First-principles data

At the SCAN+rVV10 level, orthorhombic HgMgTe2 (100) (Pmn2_1) (4.6-Å-thick slab) shows a VBM depth below vacuum of 5.60 eV.
According to r2SCAN, rhombohedral CoFe2Mn2 (10-11) (R-3m) (6.3-Å-thick slab) (remark: doubtful) has an E_surf of 0.47 J/m^2.
At the PBEsol level, La2ZnIrO6 (P21/c) shows a volume per atom of 12.4 Å3/atom.
At the r2SCAN level, the (110) surface of Fe6Co (I4/mmm) (4.0 Å film) shows an average DOS within approximately ±0.2 eV of the Fermi level of 1.005 states/eV per atom, a spin polarization near the Fermi level of -73.66 % and a highest spin magnetic moment among all atomic sites of 3.016 Bohr magnetons.
According to rMS-RPBEl, tetragonal AuIn3Pd4 (P4/mmm) has an average DOS within approximately ±0.4 eV of the Fermi level of 0.369 states/eV per atom.
At the rev-vdW-DF2 level, orthorhombic SiSn (001) (Fmmm) (slab thickness 16.4 Å, H-passivated) (remark: doubtful: it includes the strain energy of another functional's geometry) shows a surface energy γ relative to the bulk crystal and gas-phase H2 of 0.882 J/m^2.
At the PBEsol level, monoclinic BaMoO4 (P2_1/m) shows a harmonic mean of the directional hole effective masses of 3.202 m₀, an isotropic shear modulus μ (Hill approximation) of 15.21 GPa, an isotropic Young's modulus in the Voigt–Reuss–Hill (VRH) scheme of 40.35 GPa, a Poisson's ratio (Voigt–Reuss–Hill average) of 0.327 and a polycrystalline longitudinal elastic wave velocity v_l of 3.483 km/s.
According to PBEsol+D3(BJ), the (010) surface of Mg2Cd2S3Se (Cm) (6.2 Å film) has an EA of 3.67 eV.
According to SevenNet-l3i5 (machine-learned potential), monoclinic Ag5Au4In (C2/m) has a frequency of the lowest Γ-point optical mode (negative values denote imaginary frequencies) of 42.93 cm^-1.
According to r2SCAN, tetragonal HgMg2S4Zn (100) (I-42m) (14.2-Å-thick slab) has an EA of 4.01 eV.
At the PBEsol level, tetragonal AgCu5Ni (I4mm) shows an average DOS within approximately ±0.2 eV of the Fermi level of 0.434 states/eV per atom, an isotropic shear modulus μ (Hill approximation) of 53.12 GPa, an isotropic Young's modulus in the Voigt–Reuss–Hill (VRH) scheme of 143.9 GPa, an elastic stiffness constant C11 of 248.0 GPa, an elastic stiffness constant C12 of 98.11 GPa and an elastic stiffness constant C13 of 153.0 GPa.
According to HISS, yttrium-site strontium (SrY) in cubic CaIr4Y (F-43m) (1 out of 4) has an average DOS within approximately ±0.4 eV of the Fermi level of 0.542 states/eV per atom.
At the r2SCAN+SOC level, the neutral iridium vacancy (VIr) in tetragonal GaIrZr4 (I422) (24-atom host supercell, chemical potentials taken from the elemental phases) (remark: doubtful: it includes the strain energy of another functional's geometry) shows a formation energy of 2.76 eV.
According to LDA, oxygen-site bromine (BrO) in NiAs-type BaO (6.25% Br-doped) has a calculated width of the largest electronic gap close to E_F of 2.425 eV and a calculated energy gap between occupied and unoccupied states of 0.000 eV. In experiments on undoped BaO (rocksalt, Fm-3m), the band gap is 4.0 eV.
At the r2SCAN level, Zr substituting for Al in purple plague (AuAl2) (Fm-3m) (1 in 32) (remark: doubtful) shows a substitution energy E_sub of 0.42 eV.
At the r2SCAN+rVV10 level, the (11-20) surface of HCoOCl (P63mc) (4.9 Å film) (remark: doubtful: it includes the strain energy of another functional's geometry) shows an E_surf of 0.56 J/m^2.